Simulation summary

According to r2SCAN ΔSCF on r2SCAN+rVV10 geometries, a surface Mo atom (bonded to 10 Mo, and to O and Cu of the adsorbate; 0.1 Å above the adsorbate-free surface's top heavy atom) beside the adsorbed product of the step Cu(acac)2 → Cu(acac)* + acac* on bare Mo(110) (coverage 0.89 per nm²) (remark: its lab check passed, but had no case like this; the product may have lower forms) has a Mo 3d5/2 core-level binding energy relative to E_F (calibrated against one experimental peak) of 227.97 eV, a XPS chemical shift of Mo 3d5/2 from the substrate component of 0.08 eV, an initial-state component of the Mo 3d5/2 binding energy shift with respect to the substrate line of 0.20 eV and a Mo 3d5/2 core-level shift from the substrate line (final-state part only) of -0.12 eV.